Calculated properties

Q: What does r²SCAN with HSE06 band edges give for the point defect H_{P} in GaP (remark: a further charge may be stable)?
A: The highest stable defect charge state is 2 e and the lowest stable charge state q is -2 e.

Task: estimate the r2SCAN result for diffusion of the Pt_{Ir}-V_{Ir} complex in Ir (path: the lowest for long-range travel) (remark: the same calculation in PBEsol missed its lab check).
Answer: lowest principal value of the migration dipole tensor, P_saddle − ⟨P_ground⟩ with the ground state averaged over its orientations (positive when it dilates the lattice) -1.4 eV, intermediate principal component of the activation elastic dipole, saddle point minus orientation-averaged ground state (positive if it expands the crystal) 6.3 eV and max. principal value of the migration dipole tensor, transition state minus orientational average of the ground state (> 0 for expansion) 20.6 eV

Q: What does HSE06 on r²SCAN geometries give for an In atom (bonded to 5 O at 2.05 to 2.59 Å) in a-InGaZnO4 at a low density of 5.53 g/cm³ (defect-free, melt-quenched sample 7) (remark: such values missed their lab check, which had only other elements; a learned potential made the glass)?
A: The ¹¹⁵In C_Q is -242 MHz.

Task: estimate the ωB97X-D3(BJ) result for gaseous MoO2(OEt)⁻ (singlet, anion of: ethoxodioxomolybdenum).
Answer: shortest center-to-ligand Mo-O distance 1.715 Å, maximum Mo–O distance (central atom to ligand) 1.913 Å, smallest O–Mo–O valence angle 117 degrees and largest angle subtended at Mo by two O atoms 122 degrees